Simulation summary

r²SCAN run on Co4Nb3P4Ta (space group Pm), +6.75% shear strain between [100] and [001] finished: energy relative to the unstrained cell = 23.53 meV/atom, shear stress = 8.951 GPa